Calculated properties

According to hybrid DFT (HSE06), Sr2Sc3InO8 (space group Cm) has a shortest distance from O to its first shell of neighbours of 2.029 Å and a longest distance from O to its first shell of neighbours of 2.302 Å.